* AuGa2 in Pbca, No. 61, in the unit cell of AuSn2: DFT-r2SCAN electronic DOS in a window of about ±0.4 eV centered on the Fermi energy 0.471 states/eV per atom
* NbMo3Co3 in P-6m2, No. 187: DFT-PBEsol cell volume per atom 13.2 A^3/atom